Simulation summary

Q: What does HSE06 give for Ag_Si in β-silicon nitride (space group P6_3/m) (in its lowest form at each charge) (remark: not checked against measurements)?
A: The change in defect formation energy at -1.5% volumetric strain under hydrostatic deformation, charge state -3, Fermi level at the VBM is 383 meV, the change in defect formation energy at +1.5% volumetric strain under hydrostatic deformation, charge state -3, Fermi level at the VBM is -401 meV, the formation enthalpy change of the defect in charge state -3 with +2% equibiaxial strain in the (001) plane, Fermi energy at the valence-band edge is -822 meV, the ΔE_form (-1% strain, uniaxial stress ∥ [100], q = -3, E_F at VBM, most stable orientation) is -12 meV and the ΔE_form (+1% strain, uniaxial stress ∥ [100], q = -3, E_F at VBM, most stable orientation) is -170 meV.